First-principles data

Task: estimate the r2SCAN+D3(BJ) result for NbSn2S6 [C2/m].
Answer: formation energy from the elements -0.74 eV atom⁻¹

Q: What does LDA give for PbF4 [C2/c] (remark: doubtful: it includes the strain energy of another functional's geometry)?
A: The formation energy from the elements is -2.07 eV atom⁻¹.
As measured, PbF4 (I4/mmm) has a formation enthalpy of -225.1 kcal/mol, or -1.952 eV/atom (single crystal, 298 K).

Q: What does r²SCAN give for Ag2O [Imma] (remark: doubtful)?
A: The formation energy from the elements is -0.10 eV atom⁻¹.
Experiment gives Ag2O (cubic, Pn-3m) a formation enthalpy of -31 kJ/mol (298 K).

Task: estimate the MACE-MPA-0 (machine-learned potential) result for TaCo4Al3 [P4/mmm].
Answer: formation energy from the elements -0.50 eV atom⁻¹

Task: estimate the MS0 result for Sc6ZrSnO2 [Cm].
Answer: formation energy from the elements -1.39 eV atom⁻¹

Task: estimate the HSE06 result for MgNb2B6 [P6/mmm] (remark: doubtful: it includes the strain energy of another functional's geometry).
Answer: formation energy from the elements -0.66 eV atom⁻¹

Task: estimate the r2SCAN+SOC result for Sr2Au2Bi [Immm].
Answer: formation energy from the elements -0.82 eV atom⁻¹

Task: estimate the GGA-PBEsol result for Zn2Hg2SSe3 [R3m].
Answer: formation energy from the elements -0.42 eV atom⁻¹

Q: What does r²SCAN give for ScSnF5 [Immm]?
A: The formation energy from the elements is -3.39 eV atom⁻¹.

Q: What does LDA give for CdMn2O4 [Imma] (remark: doubtful: it includes the strain energy of another functional's geometry)?
A: The formation energy from the elements is -1.46 eV atom⁻¹.

Task: estimate the SOGGA result for SrMnNiGe2 [F222] (F222 order) (remark: doubtful: it includes the strain energy of another functional's geometry).
Answer: formation energy from the elements -0.37 eV atom⁻¹

Task: estimate the GGA-PBEsol result for Pb2STe [Pmc21].
Answer: formation energy from the elements -0.37 eV atom⁻¹